DFT results

compound	space group	system	functional	calculated band-gap energy [eV]	experiment
rock-salt MgSe	-	-	GW (G0W0 from PBE)	2.89	MgSe (zincblende, F-43m): band gap = 4.0 eV
rhombohedral GaBP2	R3m	+1.8% shear deformation between [0001] and [1-100]	optB88-vdW	0.38	-